ordered Cs₀.₈K₀.₂Au (space group P4/mmm, No. 123) | PET-MAD-S 1.6+D3(BJ) (machine-learned potential) | wavenumber of the lowest-lying optical phonon at the Brillouin zone centre (negative if imaginary): 19.67 cm⁻¹